Simulation summary

Crystal	Space group	Method	Calculated minimum direct band gap [eV]
PbBi2S4	R-3m, no. 166	r²SCAN+rVV10	1.06